reaction CClBrI(g) + e⁻ → CClI⁺(g) + Br⁻(g) + e⁻ / PBE0-D3(BJ)//ωB97X-D3(BJ) (remark: not checked against measurements) / thermochemical threshold energy at 0 K 7.73 eV
the gas-phase dissociative electron attachment e⁻ + MgCp → Mg + Cp⁻ / PBE0-D3(BJ)//ωB97X-D3(BJ) (remark: not checked against measurements) / thermochemical threshold energy at 0 K 0.27 eV